We ran rVV10 on CS<sub>2</sub> [P4<sub>2</sub>/mnm] (remark: doubtful) and found that its reciprocal of the direction-averaged inverse hole effective mass is 1.052 m_0. We ran DFT (LDA) on r-BN [R3m] (+1.5% shear strain between [1-100] and [11-20]) (remark: doubtful) and found that its reciprocal of the direction-averaged inverse hole effective mass is 0.894 m_0.